Q: What does SCAN give for TiCu2Ga (space group No. 225) (on the lattice of TiCu2Al)?
A: The calculated band gap is 0.00 eV.

Task: estimate the BEEF-vdW result for Rh2PtNiAl4 (space group No. 166) (+3% shear strain between [1-100] and [0001]).
Answer: density of states within about 0.2 eV of the Fermi level 0.556 states/eV per atom, energy relative to the unstrained cell 0.513 meV/atom and shear stress 0.453 GPa

Task: estimate the OFR2 result for ordered CaS0.5Se0.5 (space group No. 123).
Answer: calculated smallest direct gap 2.329 eV

Q: What does r2SCAN+D3(BJ)-ATM give for Li2YScSe2S2 (space group No. 10) (remark: doubtful)?
A: The electron effective mass is 0.52 m_e.

Q: What does DFT (PBEsol) give for LiCaBi (space group No. 186)?
A: The electron effective mass is 0.13 m_e.

Q: What does PET-MAD-S 1.6 (machine-learned potential) give for AuAgSn4 (space group P4/mmm)?
A: The highest zone-centre vibration of the computed cell is 136.5 cm⁻¹.

Q: What does r2SCAN meta-GGA give for In5As3SO2 (space group Pmm2) (-0.8% uniaxial strain along [100])?
A: The lowest optical phonon at the zone centre (negative if imaginary) is -25.85 cm⁻¹.

Task: estimate the MACE-MPA-0 (machine-learned potential) result for Pt2CuAl (space group No. 123).
Answer: lowest optical phonon at the zone centre (negative if imaginary) 99.94 cm⁻¹

Task: estimate the HSE06 hybrid DFT result for InGa2Al3As6 (space group No. 156).
Answer: lattice constant a 4.056 Å, lattice constant c 20.05 Å, density 4.559 g/cm³, mean distance to the nearest neighbour 2.477 Å, shortest distance from Ga to its first shell of neighbours 2.472 Å and longest distance from Ga to its first shell of neighbours 2.481 Å

Q: What does OFR2 give for VPt (space group No. 221)?
A: The magnetic moment is 1.13 μB/atom.

Q: What does HSE06 hybrid DFT give for BaCu4P2 (space group No. 65)?
A: The volume is 17.8 Å³/atom.

Task: estimate the HSE06 hybrid DFT result for InAgSeTe (space group No. 166).
Answer: formation energy -0.33 eV/atom

Task: estimate the PET-OMat-S (machine-learned potential) result for YNi3Zn2 (space group No. 65).
Answer: formation energy -0.41 eV/atom

Task: estimate the r2SCAN meta-GGA result for NiAl4Ga (space group No. 123).
Answer: density of states within about 0.2 eV of the Fermi level 0.227 states/eV per atom

Task: estimate the r2SCAN meta-GGA result for RbHS (rubidium hydrogen sulfide) (space group No. 11) (-1.5% biaxial strain in the (010) plane).
Answer: lattice constant a 4.518 Å, lattice constant b 5.211 Å, lattice constant c 6.795 Å, density 2.511 g/cm³, mean distance to the nearest neighbour 1.918 Å and shortest distance from S to its first shell of neighbours 1.344 Å

Task: estimate the rVV10 result for Al7As2Sb5 (space group No. 160) (-2% uniaxial strain along [11-20]).
Answer: calculated smallest direct gap 0.223 eV